First-principles data

[r2SCAN] A15 AuZr₃(111) slab: work function = 3.41 eV